Computed values

Crystal  Space group  Case  Method  Remark  Result
GaAs  F-43m  Sb on As's site at the As core of the Lomer edge dislocation, Burgers vector 1/2⟨110⟩, line along ⟨110⟩, glide plane (001), core structure: 5/7 ring, one defect per 16.0 Å of line  dielectric-dependent r2SCAN hybrid on r2SCAN geometries  the same calculation in r2SCAN missed its lab check in Si; the crystal between the cell's cores is strongly sheared  defect–dislocation binding energy for q = 0, positive for attraction 0.41 eV
a-HfO₂ between two Ti₃AlC(001) contacts  -  Al atom (bonded to 1 Cl at 2.24 Å and 8 Ti at 2.66 to 3.20 Å; bonded to the added Cl; 0.3 Å into the electrode from the electrode's outer plane) at Cl on O's site (1.9 Å into the amorphous HfO2 from the electrode's outer plane) in a stack  PBEsol ΔSCF on r2SCAN geometries  atoms' shifts narrowly missed their lab check; one small model of the interface; the stack's own moments are left out; the frozen core made Al's shifts 12% off in test molecules  Al 2p binding energy shift with respect to the average peak position within the electrode without the defect 0.40 eV; ΔE_init(Al 2p) relative to the mean binding energy inside the electrode of the defect-free cell 0.48 eV; final-state (FS) part of the aluminum 2p photoemission shift from the average line inside the electrode before the defect is introduced -0.08 eV
a-Ga-Zn-O (cation ratio Ga:Zn = 5:1)  -  O atom (neighbours Ga at 1.88 Å (which has 5 O), Ga at 1.93 Å (4 O), Ga at 1.94 Å (4 O); 2.35 Å from the defect) at interstitial H (charge -1; as H on metal; nearest metals Ga at 1.7 Å, Ga at 1.9 Å, Ga at 2.7 Å, Ga at 3.3 Å and Ga at 3.4 Å)  HSE06 on r2SCAN geometries  such values missed their lab check; a learned potential made the glass; usually not the lowest form at this charge  nuclear quadrupole coupling constant C_Q of ¹⁷O 4.87 MHz; asymmetry parameter η of the electric field gradient tensor 0.29
gas-phase abstraction TiCpCl3 + GeH3 → TiCpCl2 + GeH3Cl  -  -  PW6B95-D3(BJ)//ωB97X-D3(BJ)  the same calculation in ωB97M-V missed its lab check on transition metals' reaction enthalpies  ΔH of reaction at 298 K -68.3 kJ mol⁻¹
aqueous Si-O scission with F⁻ as the etching species (SiF₃-OSiH₃ cluster for SiO₂)  -  4 further explicit waters, etchant at 1 mol/L, associative path  PBE0-D3(BJ)/SMD//B3LYP-D4  this method missed its lab check; no saddle was found, so a constrained structure stands in for it  ΔG_TS1 relative to the sum of the isolated reactants (Si–F bond making, T = 25 °C) 27.9 kJ mol⁻¹
hafnium metal (Hf)  P6₃/mmc  substitutional Nb impurity  r2SCAN  -  μ(Nb) 0 μB; relaxation volume -4.1 Å^3; nearest Nb–Hf separation 3.10 Å
aluminium arsenide (AlAs)  F4̄3m  in shear on (111) along [-1-12], other stresses relaxed  r2SCAN  -  relative volume change at 1.4% shear strain 0.0 %; relative volume change at 3.5% shear strain 0.0 %; relative volume change at 7% shear strain -0.1 %; relative volume change at 10.5% shear strain -0.2 %; relative volume change at 14% shear strain -0.4 %; relative volume change at 17.5% shear strain -0.6 %
OsSi  Pm-3m  free-standing 0.87 nm diameter [111] nanowire, 24 atoms per repeat, as Os12Si12, 300 K, current along the wire  PBEsol on rescaled r2SCAN geometries  not checked against measurements  ballistic conductance G_b 7.34 G₀; G_ballistic/A 0.950 ×10¹⁵ S/m²; conductance per unit cross section relative to bulk in the ballistic limit 1.96; ratio of electrical conductivity to that of the bulk for a common constant relaxation time 0.712
heavily lithium-doped ZnSe (F-43m, 1.4×10²¹ dopant atoms/cm³ on 6.25% of the zinc sites)  -  periodic array of neutral dopants, at the undoped r2SCAN lattice, no spin-orbit coupling  HSE06 on r2SCAN geometries  not checked against measurements  band velocity at the Fermi surface normalized to the undoped band's (corrected for the dopant array's band folding) 0.95; unfolded spectral weight at the Fermi wave vector k_F 93 %; fraction of the band's weight on lithium at the Fermi surface 0.9 %; projected weight of the undoped band on the atom to be replaced, at the Fermi surface 1.2 %
ordered Mg₀.₇₅Cd₀.₂₅Te  P4̄3m  Ge atom occupying a Te lattice site, an ordered alloy  r2SCAN+rVV10  the spin is unsure  no. of unpaired e⁻ (charge +4) 0.0; no. of unpaired e⁻ (charge +2) 0.0; no. of unpaired e⁻ (charge +1) 3; no. of unpaired e⁻ (charge 0) 2; no. of unpaired e⁻ (charge -1) 1; no. of unpaired e⁻ (charge -2) 0.0
amorphous indium gallium oxide (In:Ga = 2:1 in atomic ratio) with interstitial oxygen  -  at a site where it rests at charge 0 as a peroxide ion, with O bonded to In at 2.18 Å, In at 2.23 Å, In at 2.26 Å, and O bonded to In at 2.17 Å, In at 2.43 Å, In at 2.56 Å  HSE06 (relaxed in HSE06)  a learned potential made the glass; not checked against measurements, and a related check on crystals missed; one site in one model; a lower form of another sort isn't counted  (−/2−) defect level below the bottom of the conduction band 1.73 eV; (−/2−) defect level above the top of the valence band 0.89 eV
clean, distorted cubic TaN(100) surface  -  intact adsorbed Hf(NEtMe)4, coverage 0.65 per nm²  r2SCAN on r2SCAN+rVV10 geometries  the thin slab distorts; the surface is metastable, as it has a lower form  electron work function (EWF) with adsorbate 2.28 eV
β-Si₃N₄(0001) with NH₂ and NH coverages of 6.0 and 6.0 nm⁻²  -  etch step (*N)2(*NH)Hf(NH2) + HF(g) → (*N)2(*NH)HfF + NH3(g) (HF replacing NH2; Hf in place of the reacting Si atom; the site also has a dative bond to *NH), 1.50 nm² cell  HSE06-D3(BJ)//r2SCAN+rVV10  the saddle covers only a later part of the step; the saddle may be that of another motion  calculated band gap of the thin slab at the transition state, including surface states 4.21 eV
gas-phase dissociation Sn(Me-amd)2⁻ (rearranged) → Sn(Me-amd)⁻ (rearranged) + Me-amd  -  Me-amd: N,N'-dimethylacetamidinato  ωB97M-V//ωB97X-D3(BJ)  not checked against measurements; a ground state's spin is unsure; the ion is at best metastable; a dipole-bound anion wouldn't show in this basis  fragmentation energy at 0 K 3.01 eV
amorphous InGaZnO_x (In/Ga/Zn molar ratio 3/2/1)  -  O atom (bonded to 2 In and 1 Ga; 3.97 Å from the defect) at interstitial H (charge +1; as a hydroxyl; nearest metals Ga at 2.2 Å, Ga at 2.4 Å, Zn at 2.5 Å, In at 3.0 Å and In at 3.0 Å)  r2SCAN  not checked against measurements; a learned potential made the glass; without the cell's charged background, about 0.2 eV higher per unit of positive charge; with the core hole its sign may differ  O 1s BE shift (initial state only) vs. mean O BE of the defect-free film 0.02 eV; initial-state chemical shift of the O 1s XPS binding energy from the same atom's defect-free value 0.06 eV
the reaction Ru(C6H6)(chd)* → Ru(C6H6)* + chd* on Ru(0001) precovered with 7.5 CO per nm²  -  1.59 nm² cell, chd: 1,3-cyclohexadiene  harmonic transition-state theory on optB88-vdW//rev-vdW-DF2  the same calculation in rev-vdW-DF2 missed its lab check on clean surfaces' barriers; the barrier may be too high, as the path starts above the reactants' lowest state; the path may rise further; any barrier to entering the layer is left out; only an estimate, as no saddle converged; may be too fast, as any rise to the separated fragments isn't counted  log10 of the probability of reaction per impinging gas molecule at 300 °C, provided the layer does not block it -8.1